Calculated properties

DFT-r2SCAN predicts that the (110) surface of Ti2NbRh3 (P4/mmm) (4.1 Å film) has a specific surface energy of 2.13 J/m2.
r2SCAN+SOC gives the Ta₆V₇ (101̄1) surface (#166) (12.8 Å thick) (remark: doubtful: it includes the strain energy of another functional's geometry) a specific surface energy of 2.92 J/m2.